Computed values

the reaction SiF2N(CH3)2* → N(CH3)2* + SiF2* on Ni/Si-terminated NiSi(010) (axes b < a < c) by rev-vdW-DF2 -> N–Si distance in the transition state, breaking bond 2.46 Å, TS imaginary mode frequency with a frozen slab (absolute value) 162 cm-1, net Bader charge on the adsorbate in the activated complex -0.68 e, ZPE difference between transition state and initial state -0.05 eV